## subsurface interstitial S under the stepped Mo(321) surface, 1.8 S atoms/nm², most stable site 2.15 to 4.3 Å deep
r²SCAN+rVV10 on rescaled rev-vdW-DF2 geometries results
remark: the same calculation in rev-vdW-DF2 missed its lab check on pure metals; metastable, as a structure with a displaced host atom lies over 1 eV lower
S incorporation energy referenced to gaseous H2S minus H2 (negative means exothermic): 3.71 eV
ΔE vs. S(ads): 6.77 eV

## subsurface O_i in ScSi(010) (Sc termination), c < a < b, 1.7 O nm⁻², lowest-energy position down to 2.15 Å below the surface
r²SCAN+rVV10 on rescaled rev-vdW-DF2 geometries results
remark: the same calculation in rev-vdW-DF2 missed its lab check on pure metals; run without spin, though it may be magnetic
O incorporation energy referenced to gaseous H2O minus H2 (negative means exothermic): -0.59 eV
ΔE vs. O(ads): 0.88 eV

## subsurface fluorine occupying an interstitial position in Pd(111), 1.7 F/nm², most stable site at a depth of 2.15–4.3 Å
RPBE on rescaled rev-vdW-DF2 geometries results
remark: the same calculation in rev-vdW-DF2 missed its lab check on pure metals; a host atom moved far off its site
F absorption energy relative to gas-phase HF − ½ H2 (negative = exothermic): 3.49 eV
ΔE vs. F(ads): 2.79 eV

## subsurface H_i in Al3Ta(110) (Al termination), 1.4 H/nm², most stable site at a depth of 2.15–5 Å
r²SCAN+rVV10 on rescaled rev-vdW-DF2 geometries results
remark: the same calculation in rev-vdW-DF2 missed its lab check on pure metals
absorption energy of H relative to ½ H2(g) (negative = exothermic): 0.48 eV
ΔE vs. H(ads): 0.47 eV

## subsurface H interstitial at the Ir(211) stepped surface, 1.4 H/nm², most stable site at a depth of 2.15–4.3 Å
rev-vdW-DF2 results
absorption energy of H relative to ½ H2(g) (negative = exothermic): 1.04 eV

## subsurface interstitial C under the Si-terminated MnP-type RhSi(011) surface, axes b < a < c, 1.3 C atoms/nm², most stable site 2.15 to 4.3 Å deep
r²SCAN+rVV10 on rescaled rev-vdW-DF2 geometries results
remark: the same calculation in rev-vdW-DF2 missed its lab check on pure metals; a whole plane shifted sideways, so it may depend on the slab's size
absorption energy (C referenced to gas-phase CH4 − 2 H2, negative = exothermic): 4.27 eV
ΔE vs. C(ads): 1.28 eV

## subsurface interstitial C in the TiN(100) slab, C coverage of 1.4 atoms/nm², most favorable site at most 2.15 Å beneath the surface
r²SCAN+rVV10 on rescaled rev-vdW-DF2 geometries results
remark: the same calculation in rev-vdW-DF2 missed its lab check on pure metals; a host atom moved far off its site
absorption energy (C referenced to gas-phase CH4 − 2 H2, negative = exothermic): 2.83 eV

## subsurface interstitial P under the Si/Ti-terminated C54-TiSi2(131) surface, axes chosen so that a < b < c, 1.4 phosphorus atoms per square nanometre, most stable site down to 2.15 Å below the surface
r²SCAN+rVV10 on rescaled rev-vdW-DF2 geometries results
remark: the same calculation in rev-vdW-DF2 missed its lab check on pure metals; a host atom moved far off its site; metastable, as a structure with a displaced host atom lies over 1 eV lower
energy of absorption per P atom from PH3 gas with release of 3/2 H2 gas (negative if exothermic): 2.37 eV
ΔE vs. P(ads): 4.12 eV

## subsurface interstitial C under the Al-terminated θ-CuAl2(001) surface, 1.4 C atoms/nm², most stable site 2.15 to 5 Å deep
BEEF-vdW on rescaled rev-vdW-DF2 geometries results
remark: the same calculation in rev-vdW-DF2 missed its lab check on pure metals
absorption energy (C referenced to gas-phase CH4 − 2 H2, negative = exothermic): 2.63 eV
ΔE vs. C(ads): 0.52 eV

## subsurface sulfur occupying an interstitial position in W(110), 1.8 S/nm², most stable site at a depth of 2.15–4.3 Å
r²SCAN+rVV10 on rescaled rev-vdW-DF2 geometries results
remark: the same calculation in rev-vdW-DF2 missed its lab check on pure metals; metastable, as a structure with a displaced host atom lies over 1 eV lower
S incorporation energy referenced to gaseous H2S minus H2 (negative means exothermic): 6.49 eV
ΔE vs. S(ads): 9.76 eV

## subsurface interstitial Cl under the Si-terminated NbSi2(10-12) surface, 1.0 Cl atoms/nm², most stable site 2.15 to 4.3 Å deep
r²SCAN+rVV10 on rescaled rev-vdW-DF2 geometries results
remark: the same calculation in rev-vdW-DF2 missed its lab check on pure metals; metastable, as a structure with a displaced host atom lies over 1 eV lower
Cl absorption energy relative to gas-phase HCl − ½ H2 (negative = exothermic): 6.41 eV

## subsurface interstitial P under the Nb(110) surface, 1.6 P atoms/nm², most stable site 2.15 to 4.3 Å deep
BEEF-vdW on rescaled rev-vdW-DF2 geometries results
remark: the same calculation in rev-vdW-DF2 missed its lab check on pure metals
energy of absorption per P atom from PH3 gas with release of 3/2 H2 gas (negative if exothermic): -0.11 eV
ΔE vs. P(ads): 2.06 eV